{"formula": "Cs4Ag2BiSb", "sg": "Amm2", "xc": "r²SCAN + SOC", "valence-band spin splitting Δv [meV]": 52, "energy separation of the spin-split conduction bands [meV]": 0.00, "CB spin-splitting coefficient α [eV Å]": 0.11}
{"formula": "hafnium tetrabromide (HfBr4)", "sg": "#13", "xc": "r²SCAN + SOC", "valence-band spin splitting Δv [meV]": 0.00, "coefficient α of the SOC-induced valence-band spin splitting [eV Å]": 0.00, "energy separation of the spin-split conduction bands [meV]": 0.00, "CB spin-splitting coefficient α [eV Å]": 0.00}